Calculated properties

Task: estimate the PBEsol on r2SCAN+rVV10 geometries result for a free-standing (101) slab of polar orthorhombic (Pca21) ZrO<sub>2</sub> with 8 cation layers (polar axis along c, N-for-O substitution on the positive face and H⁺ adsorption on the negative face, 1 of each per 37 Å² cell) (remark: not checked against measurements; the bare film is only metastable).
Answer: energy of reaction of NH<sub>3</sub> with the clean slab to give surface charges and H<sub>2</sub>O, per charge pair (negative if downhill) -0.088 eV

Q: What does r2SCAN on r2SCAN+rVV10 geometries give for a free-standing (111) film of 5 cation layers cut from non-polar orthorhombic (Pbcn) HfO2 (indexed on a 4.9 × 5.7 × 5.2 Å cell, with 2 × (O replaced by 2 F) on each face per 48 Å² cell) (remark: not checked against measurements; the bare film is only metastable)?
A: The E(products) − E(reactants) per O replaced by 2 F when the clean slab reacts with HF and liberates H<sub>2</sub>O is -2.587 eV.

Q: What does one-shot HSE06 on r2SCAN+rVV10 orbitals and geometries give for an isolated slab with 6 metal-atom layers built from bulk P42/nmc Hf<sub>0.5</sub>Zr<sub>0.5</sub>O<sub>2</sub> in the (110) orientation (indexing cell 3.6 × 3.6 × 5.2 Å, alternate-plane Hf/Zr order, substitution per face: 1 × (2 Cl for one O) per 26 Å²) (remark: not checked against measurements; the film left that phase as it relaxed, and what it became depends on the search; the bare film is only metastable)?
A: The E(products) − E(reactants) per O replaced by 2 Cl when the clean slab reacts with HCl and liberates H<sub>2</sub>O is -1.955 eV.

Q: What does r2SCAN on r2SCAN+rVV10 geometries give for an unsupported w-AlN(0001) film (P6_3mc, 6 cation layers) (3 H⁺ on the negative surface balanced by as many NH<sub>2</sub>⁻ on the positive surface, adsorbed in a 33 Å² (2×2) cell) (remark: not checked against measurements; the bare film is only metastable)?
A: The ΔE per surface charge pair added by NH<sub>3</sub> uptake, vs. the bare slab (negative if favorable) is -4.512 eV.